First-principles data

With r2SCAN, we obtain for orthorhombic BaPd₂Si [#62] an ε_1 at 633 nm of -2.5 and an absorptive part ε_2 of the complex permittivity for 633 nm light of 15.

With r2SCAN, we obtain for Zr5Si2Sb [I4/mcm] a DOS at E_F with SOC of 0.82 per eV per atom.

Calculations on Ta2Co2Rh [P4/mbm] with r2SCAN yield a calculated E_gap of 0.00 eV.

With r2SCAN, we obtain for anatase-type O₂Sn a single-crystal elastic constant C11 of 322 GPa, a single-crystal elastic constant C12 of 79.3 GPa, a single-crystal elastic constant C13 of 122 GPa, a single-crystal elastic constant C33 of 214 GPa, a single-crystal elastic constant C44 of 40.3 GPa and a single-crystal elastic constant C66 of 42.1 GPa.

With r2SCAN, we obtain for orthorhombic ordered Ga₀.₂Al₀.₈P [#44] a first-order pressure coefficient of the electronic gap of -20.1 meV/GPa, a calculated V(dE_g/dV) of 1.81 eV, a calculated direct band gap deformation potential ∂E_g,dir/∂ln V of 1.85 eV and a bulk modulus (K) of 90.1 GPa.

With r2SCAN+rVV10, we obtain for (C6H6O2)(C10H2N4) [P-1] a single-crystal elastic constant C44 of 2.6 GPa, a single-crystal elastic constant C55 of 4.6 GPa, a single-crystal elastic constant C66 of 12.0 GPa, a single-crystal elastic constant C14 of 3.0 GPa, a single-crystal elastic constant C15 of 0.7 GPa and a single-crystal elastic constant C16 of 10.6 GPa.

Calculations on AgAl(SeO4)2 [P-3] with r2SCAN yield a shear modulus of 26.8 GPa, a Young's modulus of 66.0 GPa, a Poisson's ratio of 0.23, a density ρ of 4.65 g cm⁻³, a bulk modulus (K) of 36.1 GPa and a universal anisotropy index (5G_V/G_R + K_V/K_R − 6) of 2.0.

With r2SCAN shifted to the HSE06 gap, we obtain for monoclinic C₂CuO₆Tl₂ [#14] a refractive index (589 nm, 37° from c) of 1.95, a RI at 589 nm (along b) of 1.98 and a refractive index for 589 nm light polarised at an angle of 16° to the a-axis of 2.01.